{"compound": "bixbyite indium(III) oxide", "system": "O–H complex (O(i)–H(i)), charge +1, C1 symmetry, local vibrational mode: the 2nd highest of 4, a bend or wag of H across its bond to O", "method": "r2SCAN", "share of the mode's kinetic energy (on the defect's H)": 0.99, "angle of the motion from a ⟨110⟩ direction (for the defect's H) [degrees]": 5}